- K<sub>2</sub>OsO<sub>6</sub>H<sub>4</sub> [I4/mmm]: HSE06 calculated VBM–CBM gap 1.73 eV
- Al<sub>7</sub>C<sub>3</sub>N<sub>3</sub> [P6<sub>3</sub>mc]: r2SCAN magnetic moment 0.00 μB per atom
- TlAuF4 [P4/m]: HSE06 calculated direct band gap 2.70 eV
- SnGd<sub>3</sub> [Pm-3m]: r2SCAN magnetic moment 5.97 μB per atom
- ZnMgLi<sub>2</sub>P<sub>2</sub> [P-4m2]: r²SCANh heat of formation -0.78 eV atom⁻¹
- AgSrAs [P6<sub>3</sub>/mmc]: DD-RSH-CAM with spin-orbit coupling offset of the lowest direct gap above the band gap calculated with DD-RSH-CAM 0.00 eV
- TiFe<sub>3</sub>S<sub>4</sub> [P-43m]: r2SCAN magnetic moment 1.25 μB per atom
- VLiCl<sub>3</sub> [R3c]: r²SCAN+U heat of formation -1.76 eV atom⁻¹
- LiNa<sub>2</sub>PO<sub>4</sub> [Pc]: r2SCAN temperature derivative of the energy gap near 300 K at constant lattice parameters, from r2SCAN lattice dynamics -1.210 meV/K
- ZnNi<sub>2</sub>Mn<sub>2</sub> [I4mm]: r2SCAN average volume per atom 12.7 A^3/atom
- Ba3Ir7Zn4In4 [Cmmm]: r2SCAN average volume per atom 20.4 A^3/atom
- alpha-ReCsO<sub>4</sub>: optB86b-vdW magnetic moment 0.00 μB per atom
- Mo<sub>2</sub>MnO<sub>4</sub> [R-3m], element: Mo: PBEsol+U+V average Hubbard interaction ⟨U⟩ by the linear-response (LR) method 4.32 eV, metal–ligand Hubbard ⟨V⟩ (LR) 0.83 eV, PBEsol+U+V d-orbital weight at the VBM 58 %
- Co<sub>2</sub>Mn<sub>2</sub>O<sub>8</sub>H<sub>3</sub> [P1]: r²SCAN+rVV10 average volume per atom 7.7 A^3/atom
- InAu<sub>2</sub>Sr [Cmcm]: PBE average volume per atom 24.9 A^3/atom
- CuCrO4 [Cmcm], element: Li: r²SCAN+U avg. E<sub>bind</sub> of interstitial Li 3.58 eV atom⁻¹, mean lithium intercalation potential 3.58 V, volumetric swelling on lithium uptake 5.6 %, moles of Li atoms taken up per mole of host formula units 0.5, energy above competing phases after full Li insertion 25 meV per atom